Within DFT (r2SCAN), a free-standing 1.3 nm thick (110) film of ScAl3 [Pm-3m, no. 221] (9 atomic layers, Al-terminated on both sides, ordered O adlayer of 4.2 atoms/nm² on the top surface) (remark: not checked against measurements) is found to have an adsorption energy per O atom relative to ½ O2 (negative = bound, no ZPE) of -4.40 eV.
Within RPBE on rescaled r2SCAN geometries, a free-standing 0.69 nm thick (100) film of NbAs [I41md, no. 109] (slab of 4 atomic layers, ordered O adlayer (2.4 atoms/nm²) on the top surface) (remark: not checked against measurements) is found to have an adsorption energy per O atom relative to ½ O2 (negative = bound, no ZPE) of -4.86 eV.